Computed values

Pca21 Y:HfO2 (6.25% Y on the cation sublattice, 1.56% compensating V_O on the O sublattice, dopants filling adjacent (001) cation planes in sequence), stress-free, Hf30Y2O63 cell
functional: LDA
remark: not checked against measurements
average high-frequency dielectric constant ε∞: 5.10

ZB InP, substitutional Mo impurity at the In site, with the pure elements as reservoirs
functional: HSE06
remark: a hybrid suits this metal reservoir poorly; not checked against measurements
E_form (EF at midgap): 1.74 eV
stable charge state q at midgap EF: 1 e
defect formation energy of the +1 charge state for EF at the valence band edge: 1.03 eV
defect formation energy of the 0 charge state for EF at the valence band edge: 2.04 eV

SrNi2Ge (P63/mmc), r2SCAN structure
functional: HSE06
⟨vF⟩: 8.00 ×10⁵ m/s

complex formation equilibrium CH4N2S + [Zn(H2O)6]²⁺ ⇌ [Zn(CH4N2S)(H2O)5]²⁺ + H2O in aqueous medium, ligand, in any protonation state: thiourea
functional: PBE0-D3(BJ)/SMD//B3LYP-D4 with 12 explicit outer waters
remark: the same calculation in ωB97M-V/SMD missed its lab check; the method's mean absolute error on like measurements is 2.2 log units; a structure keeps a stray imaginary mode
decadic logarithm of the complexation constant at 25 °C: 0.0

amorphous-phase InGaZnO4, Ga atom (bonded to 4 O; 2.80 Å from the defect) at interstitial H (charge +1; as a hydroxyl; nearest metals Zn at 2.3 Å, In at 2.5 Å, In at 2.6 Å, Ga at 2.8 Å and Zn at 3.0 Å)
functional: LAK on r²SCAN geometries
remark: such values missed their lab check; a learned potential made the glass
⁷¹Ga quadrupolar coupling constant C_Q: 11.6 MHz

SnF2Cl⁺ formation from gas-phase SnF2Cl2 (e⁻ + SnF2Cl2 → SnF2Cl⁺ + Cl + 2e⁻)
functional: B2GP-PLYP-D3(BJ)//ωB97X-D3(BJ)
remark: not checked against measurements
0 K thermochemical threshold energy: 13.05 eV

initially bare Mo(110), after adsorbing 7.2 Cl per nm², removal of one surface atom as MoCl4(g), 0.84 nm² cell
functional: r²SCAN+rVV10
remark: not checked against measurements; an upper bound
ΔE_rem (minimum over sites found, any ligands supplied by the surface): 9.26 eV

Al3Sc (Pm-3m), randomly distributed Al vacancies, 2.9 per 100 lattice sites, or 4% of the Al sites
functional: PBEsol
minimum Sc–Sc nearest-neighbor distance: 3.92 angstrom
minimum Sc–Al nearest-neighbor distance: 2.81 angstrom
minimum Al–Al nearest-neighbor distance: 2.80 angstrom